Calculated properties

amorphous InGaZnO_x (In/Ga/Zn molar ratio 4/2/3), Ga atom (with a share of the trapped electrons; neighbours O at 1.89, 1.92 and 1.92 Å; nearest metal Zn at 2.53 Å; 1.62 Å from the defect) at an O vacancy (charge 0; the missing O was bonded to 1 In, 1 Ga and 1 Zn; nearest metals Ga at 1.6 Å, Zn at 1.7 Å, In at 2.3 Å, In at 3.0 Å and Zn at 3.1 Å) | r²SCAN (remark: a learned potential made the glass) | gain of s electrons in the atom's sphere (relative to the same atom without the defect) 0.10
amorphous InGaZnO_x (In/Ga/Zn molar ratio 10/1/1), In atom (with a share of the trapped electrons; neighbours O at 2.11, 2.14, 2.24, 2.29 and 2.31 Å; nearest metal In at 2.88 Å; 1.91 Å from the defect) at an O vacancy (charge 0; the missing O was bonded to 3 In; nearest metals In at 1.3 Å, In at 1.9 Å, In at 2.5 Å, In at 3.6 Å and In at 3.6 Å) | r²SCAN (remark: a learned potential made the glass; includes a lasting rearrangement of the glass) | gain of s electrons in the atom's sphere (relative to the same atom without the defect) 0.05
a-In2O3, In atom (with a share of the trapped electrons; neighbours O at 2.07, 2.18, 2.21 and 2.30 Å; nearest metal In at 2.97 Å; 4.66 Å from the defect) at interstitial H (charge -1; as a hydroxyl; nearest metals In at 2.4 Å, In at 2.5 Å, In at 2.6 Å, In at 2.8 Å and In at 3.1 Å) | r²SCAN (remark: a learned potential made the glass; the structure isn't a minimum in HSE06; metals trap two of the electrons, and in HSE06 such forms are almost never as stable as charge +1; includes a lasting rearrangement of the glass) | gain of s electrons in the atom's sphere (relative to the same atom without the defect) 0.07
non-crystalline In-Ga oxide of metal composition In:Ga = 1:5, Ga atom (with a share of the trapped electrons; neighbours O at 1.85, 1.90, 2.04 and 2.31 Å; nearest metal Ga at 2.46 Å; 1.59 Å from the defect) at an O vacancy (charge 0; the missing O was bonded to 3 Ga; nearest metals Ga at 1.5 Å, Ga at 1.6 Å, Ga at 2.2 Å, Ga at 3.5 Å and Ga at 3.9 Å) | r²SCAN (remark: a learned potential made the glass) | gain of s electrons in the atom's sphere (relative to the same atom without the defect) 0.08
a-Ga2O3, Ga atom (with a share of the trapped electrons; neighbours O at 1.95, 1.97 and 1.98 Å; nearest metal Ga at 2.46 Å; 2.45 Å from the defect) at an O vacancy holding one H (charge -1; as H on metal; the missing O was bonded to 3 Ga; nearest metals Ga at 1.7 Å, Ga at 1.8 Å, Ga at 2.5 Å, Ga at 3.0 Å and Ga at 3.7 Å) | r²SCAN (remark: a learned potential made the glass; metals trap two of the electrons, and in HSE06 such forms are almost never as stable as charge +1) | gain of s electrons in the atom's sphere (relative to the same atom without the defect) 0.10
amorphous InGaZnO4 of low density (5.24 g/cm³), Ga atom (with a share of the trapped electrons; neighbours O at 1.87, 1.90 and 1.92 Å; nearest metal Zn at 2.51 Å; 1.81 Å from the defect) at an O vacancy (charge 0; the missing O was bonded to 1 In, 1 Ga and 1 Zn; nearest metals Zn at 1.6 Å, Ga at 1.8 Å, In at 2.5 Å, Zn at 2.6 Å and In at 3.1 Å) | r²SCAN (remark: a learned potential made the glass) | gain of s electrons in the atom's sphere (relative to the same atom without the defect) 0.09
amorphous InGaZnO_x (In/Ga/Zn molar ratio 3/1/1), Ga atom (with a share of the trapped electrons; neighbours O at 1.92, 1.93 and 1.99 Å; nearest metal In at 2.96 Å; 1.58 Å from the defect) at an O vacancy (charge 0; the missing O was bonded to 2 In and 1 Ga; nearest metals Ga at 1.6 Å, In at 1.9 Å, In at 2.6 Å, In at 3.5 Å and In at 3.7 Å) | r²SCAN (remark: a learned potential made the glass; it may ionize in a larger cell) | gain of s electrons in the atom's sphere (relative to the same atom without the defect) 0.13
amorphous InGaZnO_x (In/Ga/Zn molar ratio 4/1/1), In atom (with a share of the trapped electrons; neighbours O at 2.12, 2.16, 2.21 and 2.24 Å; nearest metal Ga at 2.77 Å; 2.04 Å from the defect) at an O vacancy (charge 0; the missing O was bonded to 2 In, 1 Ga and 1 Zn; nearest metals Ga at 1.3 Å, In at 2.0 Å, In at 2.4 Å, Zn at 2.5 Å and In at 3.5 Å) | r²SCAN (remark: a learned potential made the glass) | gain of s electrons in the atom's sphere (relative to the same atom without the defect) 0.09
non-crystalline In-Ga oxide of metal composition In:Ga = 1:1, In atom (with a share of the trapped electrons; neighbours O at 2.14, 2.16 and 2.17 Å; nearest metal Ga at 2.67 Å; 3.5 Å from the defect) at interstitial H (charge -1; as a hydroxyl; nearest metals Ga at 2.4 Å, Ga at 2.5 Å, In at 2.7 Å, In at 2.7 Å and Ga at 2.7 Å) | r²SCAN (remark: a learned potential made the glass; metals trap two of the electrons, and in HSE06 such forms are almost never as stable as charge +1; includes a lasting rearrangement of the glass) | gain of s electrons in the atom's sphere (relative to the same atom without the defect) 0.20
amorphous InGaZnO_x (In/Ga/Zn molar ratio 1/1/2), Ga atom (with a share of the trapped electrons; neighbours O at 1.83, 1.85 and 1.87 Å; nearest metal Ga at 2.56 Å; 1.56 Å from the defect) at an O vacancy (charge 0; the missing O was bonded to 1 In and 2 Ga; nearest metals Ga at 1.5 Å, Ga at 1.6 Å, In at 2.3 Å, Zn at 3.1 Å and Ga at 3.4 Å) | r²SCAN (remark: a learned potential made the glass) | gain of s electrons in the atom's sphere (relative to the same atom without the defect) 0.06
amorphous InGaZnO_x (In/Ga/Zn molar ratio 3/2/1), In atom (with a share of the trapped electrons; neighbours O at 2.11, 2.12, 2.23 and 2.63 Å; nearest metal In at 2.86 Å; 2.5 Å from the defect) at an O vacancy holding one H (charge -1; as H on metal; the missing O was bonded to 2 In and 1 Zn; nearest metals In at 2.0 Å, Zn at 2.3 Å, In at 2.5 Å, Ga at 2.8 Å and Ga at 3.4 Å) | r²SCAN (remark: a learned potential made the glass; it may ionize in a larger cell; metals trap two of the electrons, and in HSE06 such forms are almost never as stable as charge +1) | gain of s electrons in the atom's sphere (relative to the same atom without the defect) 0.18
non-crystalline Ga-Zn oxide of metal composition Ga:Zn = 2:1, Zn atom (with a share of the trapped electrons; neighbours O at 1.83 and 2.14 Å; nearest metal Ga at 2.35 Å; 1.29 Å from the defect) at an O vacancy (charge 0; the missing O was bonded to 1 Ga and 2 Zn; nearest metals Zn at 1.3 Å, Ga at 1.8 Å, Zn at 2.8 Å, Ga at 3.0 Å and Zn at 3.1 Å) | r²SCAN (remark: a learned potential made the glass; includes a lasting rearrangement of the glass) | gain of s electrons in the atom's sphere (relative to the same atom without the defect) 0.15